We ran PET-MAD-S 1.6 (machine-learned potential) on AgTiPt$_6$ [P4/mmm] and found that its arithmetic mean of the Voigt and Reuss shear moduli is 71.65 GPa, its Young's modulus (Voigt–Reuss–Hill average) is 190.9 GPa, its C$_{11}$ is 265.3 GPa, its C$_{12}$ is 151.8 GPa, its C$_{13}$ is 150.0 GPa and its C$_{33}$ is 273.9 GPa. When Pb$_3$Cd$_3$S$_2$Se$_4$ [P$\bar{3}$m1] is calculated with PBEsol, the arithmetic mean of the Voigt and Reuss shear moduli is 29.19 GPa, the Young's modulus (Voigt–Reuss–Hill average) is 76.16 GPa, the C$_{11}$ is 100.8 GPa, the C$_{12}$ is 44.02 GPa, the C$_{13}$ is 49.98 GPa and the C$_{33}$ is 94.78 GPa. We ran rev-vdW-DF2 on Na2PdI6 [R-3] and found that its arithmetic mean of the Voigt and Reuss shear moduli is 7.12 GPa, its Young's modulus (Voigt–Reuss–Hill average) is 18.55 GPa, its C$_{11}$ is 27.73 GPa, its C$_{12}$ is 11.32 GPa and its C$_{13}$ is 11.15 GPa. When Ta3VC4 [Pm-3m] is calculated with PET-MAD-S 1.6 (machine-learned potential), the arithmetic mean of the Voigt and Reuss shear moduli is 152.7 GPa, the Young's modulus (Voigt–Reuss–Hill average) is 381.6 GPa, the C$_{11}$ is 609.0 GPa, the C$_{12}$ is 76.97 GPa, the C$_{44}$ is 103.4 GPa and the Hill-averaged Poisson ratio is 0.250. When Ba$_2$ZnMg [Imm2] is calculated with PET-OMat-S (machine-learned potential), the arithmetic mean of the Voigt and Reuss shear moduli is 9.16 GPa, the Young's modulus (Voigt–Reuss–Hill average) is 23.39 GPa, the Hill-averaged Poisson ratio is 0.277, the polycrystalline longitudinal elastic wave velocity v$_l$ is 2.680 km s⁻¹, the polycrystalline shear wave velocity is 1.488 km s⁻¹ and the θ$_D$ from elastic constants is 148.7 K. We ran MACE-MPA-0 (machine-learned potential) on Fe$_2$Pt$_5$Zn [I4/mmm] and found that its arithmetic mean of the Voigt and Reuss shear moduli is 73.82 GPa, its Young's modulus (Voigt–Reuss–Hill average) is 198.1 GPa, its C$_{11}$ is 266.9 GPa, its C$_{12}$ is 173.2 GPa, its C$_{13}$ is 179.3 GPa and its C$_{33}$ is 285.5 GPa. When IrCoNiSi$_6$ [Imm2] is calculated with MACE-MPA-0 (machine-learned potential), the arithmetic mean of the Voigt and Reuss shear moduli is 45.35 GPa, the Young's modulus (Voigt–Reuss–Hill average) is 125.0 GPa, the Hill-averaged Poisson ratio is 0.378, the polycrystalline longitudinal elastic wave velocity v$_l$ is 6.044 km s⁻¹, the polycrystalline shear wave velocity is 2.678 km s⁻¹ and the θ$_D$ from elastic constants is 373.7 K. When 4H-Ge [P63/mmc] is calculated with PBEsol, the arithmetic mean of the Voigt and Reuss shear moduli is 45.48 GPa, the Young's modulus (Voigt–Reuss–Hill average) is 110.8 GPa, the C$_{11}$ is 130.2 GPa, the C$_{12}$ is 36.28 GPa, the C$_{13}$ is 27.84 GPa and the C$_{33}$ is 145.5 GPa. Experiment gives Ge (Fd-3m) a shear modulus of 54.5 GPa (isotropic aggregate from single-crystal elastic constants). Experiment gives Ge (diamond, Fd-3m) a Young's modulus of 137.1 GPa (single crystal, in the (111) plane). When Hf$_2$VSn [P4/mmm] is calculated with SevenNet-l3i5 (machine-learned potential) (remark: doubtful: it relaxed to a cell whose proportions differ from the given one's by over 8%), the arithmetic mean of the Voigt and Reuss shear moduli is 17.37 GPa, the Young's modulus (Voigt–Reuss–Hill average) is 49.33 GPa, the C$_{11}$ is 152.5 GPa, the C$_{12}$ is 106.4 GPa, the C$_{13}$ is 96.35 GPa and the C$_{33}$ is 93.94 GPa. When PbSi$_4$C$_4$Sn [Cm] is calculated with PET-MAD-S 1.6 (machine-learned potential), the arithmetic mean of the Voigt and Reuss shear moduli is 87.22 GPa, the Young's modulus (Voigt–Reuss–Hill average) is 215.6 GPa, the Hill-averaged Poisson ratio is 0.236, the polycrystalline longitudinal elastic wave velocity v$_l$ is 6.583 km s⁻¹, the polycrystalline shear wave velocity is 3.869 km s⁻¹ and the θ$_D$ from elastic constants is 531.5 K. We ran MACE-MPA-0 (machine-learned potential) on NiPt5Zn4 [P4/mmm] and found that its arithmetic mean of the Voigt and Reuss shear moduli is 66.71 GPa, its Young's modulus (Voigt–Reuss–Hill average) is 178.1 GPa, its C$_{11}$ is 292.1 GPa, its C$_{12}$ is 102.7 GPa, its C$_{13}$ is 151.1 GPa and its C$_{33}$ is 222.9 GPa. We ran PET-OMat-S (machine-learned potential) on BaPtPb$_3$ [I4mm] and found that its arithmetic mean of the Voigt and Reuss shear moduli is 14.17 GPa, its Young's modulus (Voigt–Reuss–Hill average) is 38.80 GPa, its C$_{11}$ is 68.79 GPa, its C$_{12}$ is 40.62 GPa, its C$_{13}$ is 40.08 GPa and its C$_{33}$ is 64.88 GPa. We ran MACE-MPA-0 (machine-learned potential) on ZrCrP [Pnma] and found that its arithmetic mean of the Voigt and Reuss shear moduli is 79.33 GPa, its Young's modulus (Voigt–Reuss–Hill average) is 202.6 GPa, its Hill-averaged Poisson ratio is 0.277, its polycrystalline longitudinal elastic wave velocity v$_l$ is 6.287 km s⁻¹, its polycrystalline shear wave velocity is 3.492 km s⁻¹ and its θ$_D$ from elastic constants is 471.4 K. When PtVGeSi [P4mm] is calculated with PET-OMat-S (machine-learned potential), the arithmetic mean of the Voigt and Reuss shear moduli is 41.64 GPa, the Young's modulus (Voigt–Reuss–Hill average) is 114.6 GPa, the C$_{11}$ is 162.5 GPa, the C$_{12}$ is 152.0 GPa, the C$_{13}$ is 130.3 GPa and the C$_{33}$ is 242.3 GPa. We ran PET-OMAD-S (machine-learned potential) on PbZnSnS3 [P3m1] (remark: doubtful: the cell is unstable against strain in DFT) and found that its arithmetic mean of the Voigt and Reuss shear moduli is 17.85 GPa, its Young's modulus (Voigt–Reuss–Hill average) is 48.93 GPa, its C$_{11}$ is 76.12 GPa, its C$_{12}$ is 57.71 GPa, its C$_{13}$ is 49.93 GPa and its C$_{33}$ is 102.3 GPa. When BaTaP$_2$ [R$\bar{3}$m] is calculated with PET-MAD-S 1.6 (machine-learned potential), the arithmetic mean of the Voigt and Reuss shear moduli is 58.13 GPa, the Young's modulus (Voigt–Reuss–Hill average) is 143.8 GPa, the C$_{11}$ is 161.3 GPa, the C$_{12}$ is 45.06 GPa, the C$_{13}$ is 59.73 GPa and the C$_{33}$ is 171.0 GPa. When Ta4Co3 [P6/mmm] is calculated with EAM (force field), the arithmetic mean of the Voigt and Reuss shear moduli is 44.37 GPa, the Young's modulus (Voigt–Reuss–Hill average) is 121.5 GPa, the C$_{11}$ is 247.7 GPa, the C$_{12}$ is 126.0 GPa, the C$_{13}$ is 86.23 GPa and the C$_{33}$ is 295.3 GPa. We ran PET-OMat-S (machine-learned potential) on TiCuFeAl [F$\bar{4}$3m] and found that its arithmetic mean of the Voigt and Reuss shear moduli is 55.22 GPa, its Young's modulus (Voigt–Reuss–Hill average) is 145.4 GPa, its C$_{11}$ is 169.4 GPa, its C$_{12}$ is 113.7 GPa, its C$_{44}$ is 87.10 GPa and its Hill-averaged Poisson ratio is 0.317. We ran PET-MAD-S 1.6 (machine-learned potential) on Lu$_3$Se$_2$S [Immm] and found that its arithmetic mean of the Voigt and Reuss shear moduli is 47.92 GPa, its Young's modulus (Voigt–Reuss–Hill average) is 123.0 GPa, its Hill-averaged Poisson ratio is 0.284, its polycrystalline longitudinal elastic wave velocity v$_l$ is 4.129 km s⁻¹, its polycrystalline shear wave velocity is 2.269 km s⁻¹ and its θ$_D$ from elastic constants is 271.9 K. We ran EAM (force field) on PtCoAl [Pnma] and found that its arithmetic mean of the Voigt and Reuss shear moduli is 57.78 GPa, its Young's modulus (Voigt–Reuss–Hill average) is 157.3 GPa, its energy per atom referenced to the C2/m structure is 3.61 meV per atom, its Hill-averaged Poisson ratio is 0.361, its polycrystalline longitudinal elastic wave velocity v$_l$ is 4.844 km s⁻¹ and its polycrystalline shear wave velocity is 2.258 km s⁻¹. We ran SevenNet-l3i5 (machine-learned potential) on BaLa$_2$Hg$_4$ [Immm] and found that its arithmetic mean of the Voigt and Reuss shear moduli is 12.51 GPa, its Young's modulus (Voigt–Reuss–Hill average) is 33.80 GPa, its Hill-averaged Poisson ratio is 0.351, its polycrystalline longitudinal elastic wave velocity v$_l$ is 2.490 km s⁻¹, its polycrystalline shear wave velocity is 1.193 km s⁻¹ and its θ$_D$ from elastic constants is 124.7 K. When Sr$_4$Ni$_3$Sb [Pmm2] is calculated with MACE-MPA-0 (machine-learned potential), the arithmetic mean of the Voigt and Reuss shear moduli is 17.42 GPa, the Young's modulus (Voigt–Reuss–Hill average) is 43.92 GPa, the Hill-averaged Poisson ratio is 0.260, the polycrystalline longitudinal elastic wave velocity v$_l$ is 3.371 km s⁻¹, the polycrystalline shear wave velocity is 1.919 km s⁻¹ and the θ$_D$ from elastic constants is 208.1 K. When LiZn$_2$AlO$_4$ [I$\bar{4}$2m] is calculated with MACE-MPA-0 (machine-learned potential), the arithmetic mean of the Voigt and Reuss shear moduli is 49.77 GPa, the Young's modulus (Voigt–Reuss–Hill average) is 130.4 GPa, the C$_{11}$ is 148.0 GPa, the C$_{12}$ is 89.90 GPa, the C$_{13}$ is 101.6 GPa and the C$_{33}$ is 147.1 GPa. When La$_3$Al$_{15}$Ge$_5$O$_{37}$ [Cc] is calculated with MACE-MPA-0 (machine-learned potential), the arithmetic mean of the Voigt and Reuss shear moduli is 52.20 GPa, the Young's modulus (Voigt–Reuss–Hill average) is 136.8 GPa, the Hill-averaged Poisson ratio is 0.310, the polycrystalline longitudinal elastic wave velocity v$_l$ is 6.420 km s⁻¹, the polycrystalline shear wave velocity is 3.366 km s⁻¹ and the θ$_D$ from elastic constants is 509.1 K.